DFT results

HSE06 on r²SCAN geometries predicts that an O atom (bonded to 2 In and 2 Zn; 3.98 Å from the defect) at an O vacancy holding one H (charge +1; as H on metal; the missing O was bonded to 3 In; nearest metals In at 2.0 Å, In at 2.3 Å, In at 2.5 Å, Zn at 3.6 Å and In at 3.7 Å) in amorphous In-Ga-Zn oxide (In:Ga:Zn = 3:1:2) (remark: such values missed their lab check; a learned potential made the glass) has a nuclear quadrupole coupling constant C_Q of ¹⁷O of -2.89 MHz.
rev-vdW-DF2 gives single-layer ZrS2 capped with an oppositely oriented HfS2 monolayer in the AbC BaC arrangement (sites lettered from the bottom, anions in capitals, strained to a common lattice) (remark: not checked against measurements) a VBM energy with the top-side vacuum level set to zero of -6.542 eV and a conduction-band minimum (CBM) measured from the upper-surface vacuum level of -5.546 eV.
HSE06 ΔSCF on r²SCAN geometries predicts that an O atom (of a hydroxyl; neighbours Ga at 1.97 Å (which has 5 O), In at 2.15 Å (6 O); H at 0.975 Å; 0.98 Å from the defect) at interstitial H (charge -1; as a hydroxyl; nearest metals Zn at 2.2 Å, Zn at 2.3 Å, Ga at 2.4 Å, In at 2.7 Å and In at 3.0 Å) in amorphous InGaZnO4 (remark: a learned potential made the glass; it may ionize in a larger cell; metals trap two of the electrons, and in HSE06 such forms are almost never as stable as charge +1; includes a lasting rearrangement of the glass; without the cell's charged background, about 0.2 eV higher per unit of positive charge) has an O 1s chemical shift in binding energy, referenced to the average of all O sites in the defect-free film of 1.40 eV.
PBE0-D3(BJ)//ωB97X-D3(BJ) gives gaseous W(CO)(N2)⁻ (doublet, anion of: carbonyl(dinitrogen)tungsten) an electronic spin-state splitting E_quartet − E_doublet of 0.27 eV.
r²SCAN on r²SCAN+rVV10 geometries predicts that reacted NO (split into N (on W) and O (on W)) on bare W(110) (coverage 0.88 per nm²) (remark: other products may be lower) has a Φ_(surface+adsorbate) of 4.94 eV.
DD-PBE0 on HSE06 geometries gives Si-site Cr (CrSi) in alpha-quartz SiO2 (charge -2, spin 2, about C2 symmetry, nucleus: Cr with 4 O at 1.97 to 1.98 Å, part of the defect and with the most spin) (remark: not checked against measurements) a CQ(⁵³Cr) of 10.6 MHz.
DD-r²SCAN predicts that Hf-site Mo (MoHf) in monoclinic HfO2 (net spin 1 μB at charge +1 and 2 μB at charge 0) has a ΔQ (+1/0) of 1.87 amu^½ Å and a maximum displacement of any atom between the q = +1 and q = 0 geometries of 0.11 Å.
DD-r²SCAN predicts that interstitial H next to interstitial H in HfZrO4 (space group Pc) (an ordered alloy, in its lowest form at each charge) (remark: not checked against measurements) has a lowest principal value of the force dipole tensor at defect charge q = -2, Fermi level at the top of the valence band (positive when it dilates the crystal) of -2.8 eV, an intermediate principal double-force moment of the defect (elastic dipole, positive = expansive), charge -2, Fermi level at the top of the valence band of 10.7 eV and a largest principal elastic dipole component, q = -2, Fermi level referenced to and set at the VBM (positive sign for lattice dilation) of 18.8 eV.
HSE06 hybrid DFT predicts that a regular carbon-carbon bond close to the polar-face 4H-SiC/SiO2 interface in model 4 (1.1 Å into the 4H-SiC from interface 1, the Si face, (0001), of 4H-SiC against SiO2, at a site bonded to 1 C + 3 Si) (remark: one site in one model) has a spin-only total magnetic moment of the supercell, charge state -1 of 1 μ_B, a minimum carbon–carbon separation across the vacancy in the -1 charge state of 1.53 Å and a peak single-atom spin from Hirshfeld population analysis, on C, in the -1 charge state of 0.48 μ_B.
PBE0-D3(BJ) on r²SCAN+rVV10 geometries gives the reaction Si-O + HF → Si-F + H-O of one molecule with one Si-O bond in borosilicate glass with a 4:15 molar ratio of boron to silicon (model composition Si30B8O72) (at one 1.61 Å bond picked as typical, with the attacked Si bonded to 4 O, and the leaving O to 2 Si at an angle of 148° to the bond) (remark: barely checked against measurements; the glass is a bond-switching model; probably about 0.2 eV too low, to judge by coupled cluster on molecules) a saddle-point energy (isolated molecule + pristine glass taken as zero) of 1.12 eV and an energy barrier relative to the most stable pre-reaction complex at the bond of 1.50 eV.
ωB97M-V//ωB97X-D3(BJ) predicts that the gas-phase ion-pair formation e⁻ + TiCl4(SMe2) → TiCl4⁻ + Me2S⁺ + e⁻ (remark: not checked against measurements) has a 0 K thermochemical limit for the reaction of 5.96 eV.
ωB97X-D3(BJ) gives gaseous MoH(OSi(OH)(OSiH3)2)(MeCp)(CO)(NO) a net dipole moment of 4.16 D.
LAK on r²SCAN geometries predicts that an O atom (bonded to 2 In, 1 Ga and 1 Zn at 1.86 to 2.53 Å) in amorphous phase of In-Ga-Zn-O with 2:1:1 cation stoichiometry (defect-free, quenched sample 6) (remark: such values missed their lab check; a learned potential made the glass) has a nuclear quadrupole coupling constant C_Q of ¹⁷O of -2.34 MHz.
CCSD(T)//PBE0-D3(BJ) predicts that the gas-phase reaction In(iPr-amd) + H2O → In(OH) + HiPr-amd (iPr-amd: N,N'-diisopropylacetamidinato) (remark: not checked against measurements) has a reaction enthalpy ΔHr at T = 298 K of 24.6 kJ/mol.
RPBE//rev-vdW-DF2 predicts that the reaction RhCl(PF3)2* + Al(CH3)2* → Al(CH3)2Cl* + Rh(PF3)2* on Al/Rh-terminated RhAl(110) (remark: this method puts whole depositions too far uphill) has a reaction energy E_rxn, non-interacting separate adsorbates of -0.97 eV.
DFT (PBEsol) predicts that hcp Sr (space group #194) (r2SCAN structure) has a ρλ along the a axis at constant λ of 40.8 ×10⁻¹⁶ Ω m², a c-axis ρ₀λ figure of merit in the constant-mean-free-path approximation of 19.3 ×10⁻¹⁶ Ω m² and a resistivity × mean free path (constant MFP, based on direction-averaged conductivity) of 29.7 ×10⁻¹⁶ Ω m².
scalar-relativistic LDA predicts that the Mg–Cd pair (neutral atoms, isolated) (lowest electronic state found, classical scattering by the repulsive part of the potential, by centre-of-mass energy) (remark: not checked against measurements) has a diffusion cross section at 100 eV of 3.67 Å², a diffusion cross section at 300 eV of 2.20 Å², a diffusion cross section at 1000 eV of 1.08 Å² and a diffusion cross section at 3000 eV of 0.516 Å².
DD-RSH-CAM predicts that C-site Zn (ZnC) in 3C-SiC (remark: a charge may not be stable) has an E(0/−) - E_VBM of 2.41 eV and an E_CBM - E(0/−) of 0.03 eV.
ωB97M-V//ωB97X-D3(BJ) predicts that gaseous CClBrI2 (name: bromochlorodiiodomethane) has an IE_v of 9.35 eV.
r²SCAN+rVV10 predicts that the ligand transfer F* + SOCl2 → Cl* + SOFCl, which hands Cl to a top Zn atom (originally bonded to 4 F and 1 O) on fluorinated wurtzite ZnO(10-10) with 11.9 F/nm² (1.34 nm² cell) (remark: the product has a lower form; the surface is metastable, as it has a lower form) has a change in zero-point energy from the separated reactants to the separated products of 0.03 eV.
r²SCAN + SOC + Boltzmann transport with a constant mean free path gives HfLa3Sb5 (space group #193) (r2SCAN structure) (remark: the same calculation in r2SCAN missed its lab check; without dispersion, so weakly bound layers or chains may lie too far apart; may not be converged; so anisotropic that a polycrystal's value can lie far from the mean) an apparent carrier density 1/(e·abs(⟨RH⟩)) at 295 K of 0.381 ×10²² cm⁻³ and a Hall mobility at 295 K divided by the mean free path in nm of 3.77 cm²/(V s).
B2GP-PLYP-D3(BJ)//ωB97X-D3(BJ) predicts that the gas-phase dissociative ionization e⁻ + SiCl2(NHMe2) → SiCl(NHMe2)⁺ + Cl + 2 e⁻ (remark: not checked against measurements) has a 0 K thermochemical limit for the reaction of 10.27 eV.
r²SCAN+rVV10//rev-vdW-DF2 predicts that the reaction Cu(hfac)2(g) + 2 Al(C2H5)3(g) → CuAl2(s) + 3/2 CF3CHCHC(CF3)O(g) + 6 C2H4(g) + HCHO(g) + 3/2 CO(g) + 3 HF(g) (hfac: hexafluoroacetylacetonate) (remark: this method missed its lab check, putting depositions too far uphill) has a reaction energy (electronic) of 6.32 eV, a Gibbs free energy of reaction at 200 °C and 1 bar partial pressure of each gas of -1.51 eV, a Gibbs free energy of reaction at 300 °C and 1 bar partial pressure of each gas of -3.00 eV and a Gibbs free energy of reaction at 400 °C and 1 bar partial pressure of each gas of -4.47 eV.
r²SCAN ΔSCF on r²SCAN+rVV10 geometries predicts that a surface Si atom (bonded to H and 2 Si, and to C of the adsorbate; 1.4 Å below the adsorbate-free surface's top heavy atom) beside reacted CF3COOH (inserted into a surface Si-Si bond) on OH/H-terminated Si(100)-(2×1) (one of each per dimer, all OH on the same side of the dimer row) (coverage 0.85 per nm²) (remark: other products may be lower) has an EB(Si 2p3/2) (adsorbate-free surface E_vac = 0, calibrated to one experimental line) of 104.22 eV, a Si 2p3/2 BE shift from the substrate signal of 0.65 eV, a ΔBE_initial(Si 2p3/2) vs. substrate peak of 0.17 eV and a Si 2p3/2 XPS shift due to final-state effects, measured from the substrate's own peak of 0.48 eV.
DFT-LDA predicts that wurtzite Al0.67Sc0.33N with C and O substituting for 4.17% and 4.17% of the anions, respectively (stress-free, one quasi-random Al32Sc16C2N44O2 cell) has a piezoelectrically stiffened longitudinal sound velocity along the c axis of 8.58 km s⁻¹.
LDA + Landauer transport gives the Σ5 (430)/(100)[001] asymmetric tilt grain boundary in fluorite CoSi2 (remark: the same calculation in r2SCAN missed its lab check on pure metals' clean boundaries; its magnetic state is unsure) a RA product of 2.48 fΩ m², an average electron reflection coefficient of 66.7 % and a Landauer conductance divided by cross-sectional area of 0.2691 ×10¹⁵ S/m².
optB88-vdW//r²SCAN+rVV10 predicts that the reaction HfCp(NMe2)3 → C11H22HfN3* + H* (by C-H scission; HfCp(NMe2)3 = (cyclopentadienyl)tris(dimethylamido)hafnium) at a full inhibitor layer of CF3COOH (bound by CF3COOH → C2O2F3* + ½ H2; 6.1 per nm²), less one molecule per cell, on clean Cu(111) surface (1.48 nm² cell) (remark: not checked against measurements; an unconfirmed saddle; the adsorbed precursor is ionized, so this holds only at about one per cell; the inhibitors move aside, over an unknown barrier) has an activation barrier from the adsorbed state of 0.96 eV.
r2SCAN meta-GGA predicts that 4H-SiC:As (P63mc, [As] = 3.0×10²¹ cm⁻³, 6.25% of Si sites) (periodic array of neutral dopants, site beside 4 C (quasi-cubic), at the undoped r2SCAN lattice, site symmetry 3m, no spin-orbit coupling) (remark: not checked against measurements; another form is close in energy, and other methods may prefer it) has a height of the Fermi level above the conduction band bottom in the undoped crystal with the same free-electron density and a uniform neutralising background of 0.546 eV.
ωB97M-V//ωB97X-D3(BJ) gives the gas-phase dissociation SiMe3(NHtBu) → SiMe3 + NHtBu (remark: not checked against measurements) a BDE at 0 K of 4.45 eV.
PBE0-D3(BJ)/SMD//B3LYP-D4 predicts that the aqueous cleavage of the Si-C bond of Si(OH)3-CH2SiH3 (a cluster model of SiC or SiCO) by F⁻ (3 further explicit waters, etchant at 1 mol/L, associative path) (remark: this method missed its lab check) has a Gibbs free energy barrier at 25 °C (largest rise from the reactants or any preceding minimum) of 135.0 kJ/mol and a log10 k (Eyring, per bond, k in s⁻¹, 25 °C, 1 M etchant) of -10.9.
r2SCAN meta-GGA gives a Ga interstitial (Ga_i) in wurtzite GaN (space group #186) (charge +1) (remark: such values missed their lab check) an initial-state N 1s core-level binding energy shift relative to the pristine crystal for an atom 1.9 Å from the defect center of -0.06 eV, a N 1s binding-energy shift from the defect-free crystal in the initial-state approximation (average of 2 atoms 2.1 Å from the defect center) of 1.06 eV, a N 1s binding-energy shift from the defect-free crystal in the initial-state approximation (average of 2 atoms 2.8 Å from the defect center) of 0.05 eV, an initial-state N 1s core-level binding energy shift relative to the pristine crystal for an atom 3.1 Å from the defect center of 0.49 eV, an initial-state N 1s core-level binding energy shift relative to the pristine crystal for an atom 3.5 Å from the defect center of 0.58 eV and an initial-state N 1s core-level binding energy shift relative to the pristine crystal for an atom 3.6 Å from the defect center of 0.58 eV.
r²SCAN+rVV10 predicts that a Si atom (in C4H12NSi; bonded to 2 H and N, and to O of the surface) of the adsorbed product of the step O-H* + SiH2(NHtBu)2 → O-SiH2(NHtBu)* + tBuNH2 on hydroxylated α-Al2O3(0001) slab carrying 15.3 bridging OH groups per square nanometer of surface (coverage 0.73 per nm²) (remark: the product may have lower forms) has a smallest bond length d(Si–H) of 1.48 Å, a maximum bond distance r_max(Si–H) of 1.49 Å, a bonded Si–N distance of 1.73 Å, a Si–O bond length to the surface of 1.63 Å and a height above the topmost non-hydrogen atom of the adsorbate-free surface of 1.7 Å.